Calculated properties

Ca5HfMn4O15 (R-3m, no. 166) by PBE+U → E_form -2.71 eV per atom
Tl4PtNiH4 (P4/mmm, no. 123) by MACE-MPA-0 (machine-learned potential) → lowest optical phonon frequency at Γ (imaginary shown as negative) -40.38 cm⁻¹
CsYO2 (P63/mmc) by HSE06 → calculated E_g^dir 4.529 eV
ordered W0.5Mo0.5N (Imm2, no. 44), +1% uniaxial strain along [010] by MACE-MPA-0 (machine-learned potential) → total energy per atom referenced to zero strain 2.549 meV atom⁻¹, uniaxial stress (tension positive) 8.178 GPa